Calculated properties

When Ti2Se3 (P21/m, No. 11) is calculated with DFT-PBEsol, the E_f is -1.23 eV atom⁻¹.

We ran DFT-HSE06 on Hf4ZnGa (P4/mcc, No. 124) (remark: doubtful: it includes the strain energy of another functional's geometry) and found that its E_f is -0.25 eV atom⁻¹.

We ran DFT (LDA) on BaPdAg2Ga4 (R-3m, No. 166) (remark: doubtful: it includes the strain energy of another functional's geometry) and found that its E_f is -0.32 eV atom⁻¹.

When Sc3CuAl2 (P4/mmm, No. 123) is calculated with DFT-r2SCAN, the E_f is -0.43 eV atom⁻¹.

When In7As4Sb3 (R3, No. 146) is calculated with PET-OMat-S (machine-learned potential), the E_f is -0.17 eV atom⁻¹.

We ran DFT-PBEsol on Nb3S (Pm-3n) and found that its E_f is -0.29 eV atom⁻¹.

When a two-dimensional crystal of ZrPt2Se5Te (Cm, No. 8) (1L) is calculated with MACE-MPA-0+D3(BJ) (machine-learned potential), the E_f is -0.45 eV atom⁻¹.

We ran DFT-PBEsol on YBiO3 (R3c, No. 161) and found that its E_f is -2.46 eV atom⁻¹.

When Zn5SSe2Te2 (I-4m2, No. 119) is calculated with DFT-r2SCAN, the E_f is -0.73 eV atom⁻¹.

We ran DFT-PBEsol on Nb3Ru4Al (P4/mmm, No. 123) and found that its E_f is -0.37 eV atom⁻¹.

When TaIr2RuSi2 (I4mm, No. 107) is calculated with DFT-PBEsol, the E_f is -0.67 eV atom⁻¹.

When GaAl2PAs2 (Immm) is calculated with DFT-HSE06 (remark: doubtful: it includes the strain energy of another functional's geometry), the E_f is -0.21 eV atom⁻¹.

We ran DFT-PBEsol on Ni4Cu2Ag (Amm2) and found that its E_f is 0.11 eV atom⁻¹.

We ran PET-OMat-S (machine-learned potential) on TiMo (Pmmn, No. 59) and found that its E_f is -0.08 eV atom⁻¹.

When Sr2Ir3CuGa4 (P-4m2, No. 115) is calculated with DFT-HSE06, the E_f is -0.53 eV atom⁻¹.

We ran DFT (LDA) on Sn2CdTeS2 (Cmcm) and found that its E_f is -0.46 eV atom⁻¹.

When Sn4BiTe5 (I4/m, No. 87) is calculated with r2SCAN+SOC (remark: doubtful: it includes the strain energy of another functional's geometry), the E_f is -0.20 eV atom⁻¹.

When Hf3TiSe8 (P1, No. 1) is calculated with DFT-r2SCAN, the E_f is -1.28 eV atom⁻¹.

We ran optB88-vdW on TiW6 (R-3, No. 148) (remark: doubtful: it includes the strain energy of another functional's geometry) and found that its E_f is -0.07 eV atom⁻¹.

We ran DFT-HSE06 on Cs2N3Cl (P4/mbm) and found that its E_f is -0.75 eV atom⁻¹.

We ran DFT-PBEsol on LaNbO4 (Cmc21, No. 36) and found that its E_f is -3.18 eV atom⁻¹.

When Ag2Ti2HfS6 (P-31m, No. 162) is calculated with MACE-MPA-0 (machine-learned potential), the E_f is -1.06 eV atom⁻¹.

When Rb2CuAuBr6 (I4/mmm, No. 139) is calculated with DFT-HSE06, the E_f is -1.03 eV atom⁻¹.

When Mg2Sc2Pd (I4/mmm) is calculated with SevenNet-l3i5 (machine-learned potential), the E_f is -0.37 eV atom⁻¹.

When Ta3S5 (P1, No. 1) is calculated with GAM, the E_f is -0.60 eV atom⁻¹.

When TiBrCl (Cm) is calculated with PET-OMat-S+D3(BJ) (machine-learned potential), the E_f is -1.59 eV atom⁻¹.

When Ba4Bi7Sb (P2/m, No. 10) is calculated with DFT-PBEsol, the E_f is -0.63 eV atom⁻¹.

We ran DFT (LDA) on Zr4SeS7 (R3m) (remark: doubtful: it includes the strain energy of another functional's geometry) and found that its E_f is -1.61 eV atom⁻¹.

We ran r2SCAN+D3(BJ) on a sheet of Sb4SeTe5 (P2/m) (1 layer) and found that its E_f is -0.10 eV atom⁻¹.

We ran DFT-HSE06 on Ag5Cu2Al7 (P-6m2, No. 187) and found that its E_f is -0.06 eV atom⁻¹.

We ran MS-B86bl on La3NiIr2Zn3 (P-62m, No. 189) and found that its E_f is -0.50 eV atom⁻¹.

We ran DFT-PBEsol on HfTiCu (I4mm, No. 107) and found that its E_f is -0.13 eV atom⁻¹.